Computed values

DFT-r2SCAN run on RuRhGa2 (P4/mmm), with the lattice vectors of RuRhAl2 finished: calculated band gap = 0.00 eV
DFT-HSE06 run on Pt3Cu2 (P-3m1) (remark: without LO-TO splitting) finished: maximum zone-center phonon frequency (no LO-TO splitting) = 228 1/cm
DFT-PBEsol run on CaAg2In (Fm-3m), under 1.5 GPa (remark: without LO-TO splitting) finished: maximum zone-center phonon frequency (no LO-TO splitting) = 210 1/cm
PBEsol+DMFT run on rock-salt NbC (Fm-3m) finished: largest local d moment surviving at long times in the paramagnet = 0.070 Bohr magnetons, maximum instantaneous local moment of a d shell = 1.654 Bohr magnetons, effective mass enhancement = 1.054